Compound & System & Theory & Remark & Result \\
\hline
an isolated pair of neutral Mg and I atoms & lowest electronic state found, spin-unrestricted & scalar-relativistic r2SCAN & - & net number of unpaired spins at a separation of 1.1 Å 1; net number of unpaired spins at a separation of 1.2 Å 1; net number of unpaired spins at a separation of 1.3 Å 1; net number of unpaired spins at a separation of 1.4 Å 1; net number of unpaired spins at a separation of 1.5 Å 1; net number of unpaired spins at a separation of 1.6 Å 1 \\
isolated In adatom on TiN(111) with O adsorbed at full coverage on the would-be N sites of the next layer & unreacted with the surface & r2SCAN+rVV10 & this method missed its lab check; an idealized termination & −E_ads, relative to the free atom (positive for stable adsorption) 2.77 eV \\